Calculated properties

Crystal  Symmetry  Method  Result  expt.
CdSb2S4  C2/m  r²SCAN+rVV10 shifted to the HSE06 gap  long-wavelength refractive index 2.84; ion-clamped dielectric constant 8.08; optical constant n at 589 nm 3.23; static electronic birefringence 0.415; optical birefringence at 589 nm 0.600; threshold energy for direct absorption of 1 per micrometer 2.30 eV  -
TlPr(SeO$_4$)$_2$  R-3  r²SCAN shifted to the HSE06 gap  long-wavelength refractive index 1.79; ion-clamped dielectric constant 3.21; optical constant n at 589 nm 1.82; static electronic birefringence 0.015; optical birefringence at 589 nm 0.015; Abbe number 41  -
C14H20N2O2S  P21  r²SCAN+rVV10 shifted to the HSE06 gap  long-wavelength refractive index 1.71; ion-clamped dielectric constant 2.92; optical constant n at 589 nm 1.74; static electronic birefringence 0.157; optical birefringence at 589 nm 0.180; Abbe number 36  -
Rb$_4$CuAuAs$_2$  C2/m  r²SCAN+rVV10 shifted to the HSE06 gap  long-wavelength refractive index 2.53; ion-clamped dielectric constant 6.39; optical constant n at 589 nm 3.05; static electronic birefringence 0.522; optical birefringence at 589 nm 0.944; threshold energy for direct absorption of 1 per micrometer 2.24 eV  -
C2H8Hg3NSb3Se8  Aem2  r²SCAN+rVV10 shifted to the HSE06 gap  long-wavelength refractive index 2.62; ion-clamped dielectric constant 6.87; optical constant n at 589 nm 2.95; static electronic birefringence 0.080; optical birefringence at 589 nm 0.119; threshold energy for direct absorption of 1 per micrometer 2.49 eV  -
Tl$_2$BeSnSe$_4$  I-4  r²SCAN+rVV10 shifted to the HSE06 gap  long-wavelength refractive index 2.88; ion-clamped dielectric constant 8.28; optical constant n at 589 nm 3.34; static electronic birefringence 0.359; optical birefringence at 589 nm 0.500; threshold energy for direct absorption of 1 per micrometer 2.50 eV  -
Tl$_2$PrNdS$_4$  P2/m  r²SCAN+rVV10 shifted to the HSE06 gap  long-wavelength refractive index 2.58; ion-clamped dielectric constant 6.64; optical constant n at 589 nm 2.77; static electronic birefringence 0.022; optical birefringence at 589 nm 0.030; threshold energy for direct absorption of 1 per micrometer 2.97 eV  -
Cs$_2$BiInBr$_6$  P2$_1$/c  r²SCAN shifted to the HSE06 gap + spin-orbit coupling  long-wavelength refractive index 2.65; ion-clamped dielectric constant 7.04; optical constant n at 589 nm 2.21; static electronic birefringence 0.234; optical birefringence at 589 nm 0.432; threshold energy for direct absorption of 1 per micrometer 0.54 eV  -
KYSiSe$_4$  P2$_1$  r²SCAN+rVV10 shifted to the HSE06 gap  long-wavelength refractive index 2.31; ion-clamped dielectric constant 5.35; optical constant n at 589 nm 2.44; static electronic birefringence 0.112; optical birefringence at 589 nm 0.143; Abbe number 14  -
TlBa2YCu2O7  P4/mmm  r²SCAN shifted to the HSE06 gap  long-wavelength refractive index 2.34; ion-clamped dielectric constant 5.46; optical constant n at 589 nm 2.56; static electronic birefringence 0.224; optical birefringence at 589 nm 0.414; threshold energy for direct absorption of 1 per micrometer 2.65 eV  -
LiTl$_2$AgSe$_2$  Ibam  r²SCAN+rVV10 shifted to the HSE06 gap  long-wavelength refractive index 3.14; ion-clamped dielectric constant 9.83; optical constant n at 589 nm 4.24; static electronic birefringence 0.184; optical birefringence at 589 nm 0.373; threshold energy for direct absorption of 1 per micrometer 1.92 eV  -
C17H15N3O3  Cc  r²SCAN+rVV10 shifted to the HSE06 gap  long-wavelength refractive index 1.83; ion-clamped dielectric constant 3.34; optical constant n at 589 nm 1.90; static electronic birefringence 0.223; optical birefringence at 589 nm 0.293; Abbe number 12  -
MgGaAlSe$_4$  I-4  r²SCAN+rVV10 shifted to the HSE06 gap  long-wavelength refractive index 2.35; ion-clamped dielectric constant 5.54; optical constant n at 589 nm 2.48; static electronic birefringence 0.003; optical birefringence at 589 nm 0.011; Abbe number 14  -
Ag$_5$HgCl$_{12}$  P-1  r²SCAN+rVV10 shifted to the HSE06 gap  long-wavelength refractive index 2.41; ion-clamped dielectric constant 5.79; optical constant n at 589 nm 2.09; static electronic birefringence 0.852; optical birefringence at 589 nm 0.913; threshold energy for direct absorption of 1 per micrometer 1.46 eV  -
BaBr2·H2O  Pnma  r²SCAN shifted to the HSE06 gap  long-wavelength refractive index 1.77; ion-clamped dielectric constant 3.14; optical constant n at 589 nm 1.80; static electronic birefringence 0.012; optical birefringence at 589 nm 0.012; Abbe number 36  -
trigonal RaFeAtO6  No. 149  r²SCAN+U shifted to the HSE06 gap  long-wavelength refractive index 2.00; ion-clamped dielectric constant 4.01; optical constant n at 589 nm 2.13; static electronic birefringence 0.103; optical birefringence at 589 nm 0.158; threshold energy for direct absorption of 1 per micrometer 2.32 eV  -
monoclinic KPb$_2$Br$_5$  -  r²SCAN shifted to the HSE06 gap + spin-orbit coupling  long-wavelength refractive index 2.23; ion-clamped dielectric constant 4.99; optical constant n at 589 nm 2.37; static electronic birefringence 0.028; optical birefringence at 589 nm 0.033; Abbe number 11  refractive index 2.191 (monoclinic, at 630 nm, middle principal value)
Y$_2$MnO$_2$Se$_2$  P-4m2  r²SCAN shifted to the HSE06 gap  long-wavelength refractive index 2.37; ion-clamped dielectric constant 5.64; optical constant n at 589 nm 2.51; static electronic birefringence 0.092; optical birefringence at 589 nm 0.126; Abbe number 13  -
ordered K$_{1.5}$Na$_{0.5}$CuP  Pm  r²SCAN shifted to the HSE06 gap  long-wavelength refractive index 2.50; ion-clamped dielectric constant 6.27; optical constant n at 589 nm 3.22; static electronic birefringence 0.499; optical birefringence at 589 nm 1.471; threshold energy for direct absorption of 1 per micrometer 2.00 eV  -
TlTaWO6  Ima2  r²SCAN shifted to the HSE06 gap  long-wavelength refractive index 2.15; ion-clamped dielectric constant 4.64; optical constant n at 589 nm 2.23; static electronic birefringence 0.071; optical birefringence at 589 nm 0.086; Abbe number 21  -
Rb$_2$TlMn$_2$Cl$_7$  I4/mmm  r²SCAN+U+rVV10 shifted to the HSE06 gap  long-wavelength refractive index 1.79; ion-clamped dielectric constant 3.20; optical constant n at 589 nm 1.82; static electronic birefringence 0.005; optical birefringence at 589 nm 0.007; Abbe number 34  -
K$_4$PaO$_5$  P-1  r²SCAN shifted to the HSE06 gap  long-wavelength refractive index 2.08; ion-clamped dielectric constant 4.31; optical constant n at 589 nm 1.92; static electronic birefringence 0.200; optical birefringence at 589 nm 0.914; threshold energy for direct absorption of 1 per micrometer 1.08 eV  -
Sr$_2$TiF$_7$  P2$_1$/c  r²SCAN+U shifted to the HSE06 gap  long-wavelength refractive index 1.53; ion-clamped dielectric constant 2.35; optical constant n at 589 nm 1.54; static electronic birefringence 0.005; optical birefringence at 589 nm 0.005; Abbe number 77  -
Li2BaGeSe2S2  C2  r²SCAN shifted to the HSE06 gap  long-wavelength refractive index 2.22; ion-clamped dielectric constant 4.91; optical constant n at 589 nm 2.32; static electronic birefringence 0.029; optical birefringence at 589 nm 0.040; threshold energy for direct absorption of 1 per micrometer 3.71 eV  -